Calculated properties

crystal, space group, system, functional, result
ordered Ta0.8Nb0.2P, No. 187, -, r²SCAN, lowest optical phonon at the zone centre (negative if imaginary) 83.40 cm⁻¹
Al5P3As2, I-4m2, -, DFT-LDA, lowest optical phonon at the zone centre (negative if imaginary) 79.04 cm⁻¹
Hf1 Ta2, No. 227, at the lattice parameters of HfV2, PET-MAD-S 1.6 (machine-learned potential), lowest optical phonon at the zone centre (negative if imaginary) 93.43 cm⁻¹
TiO2, P3221, "+1.6% biaxial strain in the (0001) plane, other dimensions held", GFN1-xTB (tight binding), lowest optical phonon at the zone centre (negative if imaginary) 69.76 cm⁻¹
ordered Zr0.25Ti0.75O2, No. 10, under biaxial strain of -2% in the (010) plane, GGA-PBEsol, lowest optical phonon at the zone centre (negative if imaginary) -108.9 cm⁻¹; mean electronic relative permittivity 7.215; long-wavelength refractive index (mean over directions) 2.686
ordered Sn0.375Si0.625, No. 215, -, GFN1-xTB (tight binding), lowest optical phonon at the zone centre (negative if imaginary) 30.19 cm⁻¹
ordered GeS0.5Se0.5, No. 31, -, DFT-LDA, lowest optical phonon at the zone centre (negative if imaginary) 41.14 cm⁻¹
ordered Cd0.5Hg0.5Te, No. 115, -1% strain applied along the [100] axis, PET-MAD-S 1.6 (machine-learned potential), lowest optical phonon at the zone centre (negative if imaginary) 15.20 cm⁻¹
zinc tin nitride, No. 160, -, PET-MAD-S 1.6+D3(BJ) (machine-learned potential), lowest optical phonon at the zone centre (negative if imaginary) 96.28 cm⁻¹
ordered Si0.5Ge0.5, No. 51, under biaxial strain of -1% in the (001) plane, PET-OMat-S (machine-learned potential), lowest optical phonon at the zone centre (negative if imaginary) 98.48 cm⁻¹
ordered Ga0.5Al0.5N, No. 156, -, r²SCAN, lowest optical phonon at the zone centre (negative if imaginary) 191.5 cm⁻¹
CdHg3Se4, P-43m, -1% biaxial strain in the (001) plane, r²SCAN, lowest optical phonon at the zone centre (negative if imaginary) 11.78 cm⁻¹
Pt1 Ru1, No. 123, -, WC, lowest optical phonon at the zone centre (negative if imaginary) 158.1 cm⁻¹
Ge2 Hf1 O6 Zr1, No. 123, -, MACE-MPA-0 (machine-learned potential), lowest optical phonon at the zone centre (negative if imaginary) -253.1 cm⁻¹
wurtzite CdSe, P63mc, +0.8% biaxial strain in the (0001) plane, PET-MAD-S 1.6 (machine-learned potential), lowest optical phonon at the zone centre (negative if imaginary) 38.17 cm⁻¹
Cd1 Li3, No. 225, -, GGA-PBE, lowest optical phonon at the zone centre (negative if imaginary) 172.4 cm⁻¹
Co1 Ge4 Ni2 Pd1, No. 6, -, PET-OMat-S (machine-learned potential), lowest optical phonon at the zone centre (negative if imaginary) 96.53 cm⁻¹
ordered Al0.25Ga0.75Bi, No. 215, -, PET-MAD-S 1.6 (machine-learned potential), lowest optical phonon at the zone centre (negative if imaginary) 41.35 cm⁻¹
CuCoAl2, Fm-3m, -, DFT-LDA, lowest optical phonon at the zone centre (negative if imaginary) 167.9 cm⁻¹
Co1 Cu2 Ni1, No. 44, -, SevenNet-0 (machine-learned potential), lowest optical phonon at the zone centre (negative if imaginary) 109.4 cm⁻¹
SnGeSi6, P-42m, -, GGA-PBE, lowest optical phonon at the zone centre (negative if imaginary) 83.86 cm⁻¹
In2 Zn3, No. 166, -, PET-OMat-S (machine-learned potential), lowest optical phonon at the zone centre (negative if imaginary) 43.33 cm⁻¹
Al1 As1 B1 N1, No. 160, -, PET-OMat-S (machine-learned potential), lowest optical phonon at the zone centre (negative if imaginary) 154.1 cm⁻¹
Si6 Ta2 W1, No. 21, -, MACE-MPA-0 (machine-learned potential), lowest optical phonon at the zone centre (negative if imaginary) 130.1 cm⁻¹